DFT results

Calculations on SiCl<sub>4</sub> on unpassivated TiN(100) (molecular adsorption, coverage 0.86 nm⁻²) with rev-vdW-DF2 (remark: at best metastable, as a reacted form is lower in r2SCAN+rVV10) yield a length of the shortest adsorbate-to-surface Si-N bond of 1.74 Å.